PBE0 predicts that Sn7Nb12O44 (P-1) has a calculated lowest direct bandgap of 5.08 eV, a crystallographic density D<sub>x</sub> of 5.75 g/cm3 and an energy above the convex hull of competing phases of 40 meV atom⁻¹.

HSE06 gives Ra2HfTiO6 (Fm-3m) a calculated lowest direct bandgap of 3.92 eV and a calculated E<sub>gap</sub> with SO coupling of 3.72 eV.

HSE06 gives BeGa2O4 (Fd-3m) a calculated lowest direct bandgap of 5.92 eV.

HSE06 gives monoclinic Ca<sub>4</sub>ScGa<sub>3</sub>O<sub>10</sub> (P2<sub>1</sub>/c) a calculated lowest direct bandgap of 4.15 eV, a crystallographic density D<sub>x</sub> of 4.21 g/cm3 and an energy above the convex hull of competing phases of 22 meV atom⁻¹.

HSE06 predicts that orthorhombic KCuCO<sub>3</sub> (Ibca) has a calculated lowest direct bandgap of 4.30 eV.

HSE06 predicts that monoclinic Nb<sub>2</sub>O<sub>5</sub> (C2/c) has a calculated lowest direct bandgap of 4.04 eV. Experiment gives Nb2O5 (orthorhombic, Pbam) a band gap of 3.5 eV.

HSE06 gives hexagonal BaCaTe<sub>2</sub> (P6<sub>3</sub>/mmc) a calculated lowest direct bandgap of 2.86 eV and a calculated E<sub>gap</sub> with SO coupling of 1.88 eV.

HSE06 gives orthorhombic Hf<sub>3</sub>NiPt<sub>2</sub>Sn<sub>3</sub> (Imm2) a calculated lowest direct bandgap of 1.13 eV and a calculated E<sub>gap</sub> with SO coupling of 0.72 eV.

HSE06+D3 predicts that orthorhombic Ge<sub>3</sub>Se<sub>5</sub>F<sub>2</sub> (C222<sub>1</sub>) has a calculated lowest direct bandgap of 2.71 eV, a calculated E<sub>gap</sub> with SO coupling of 2.53 eV, a crystallographic density D<sub>x</sub> of 4.63 g/cm3 and an energy above the convex hull of competing phases of 20 meV atom⁻¹.

HSE06+D3 predicts that N2H8ThW6S20Br8Cl6 (P-1) has a calculated lowest direct bandgap of 3.03 eV, a calculated E<sub>gap</sub> with SO coupling of 2.97 eV, a crystallographic density D<sub>x</sub> of 4.34 g/cm3 and an energy above the convex hull of competing phases of 103 meV atom⁻¹.

HSE06 gives Ba4InAs3Te (Pbam) a calculated lowest direct bandgap of 1.38 eV and a calculated E<sub>gap</sub> with SO coupling of 1.30 eV.

HSE06 predicts that RaSnO3 (Pm-3m) has a calculated lowest direct bandgap of 2.20 eV and a calculated E<sub>gap</sub> with SO coupling of 1.98 eV.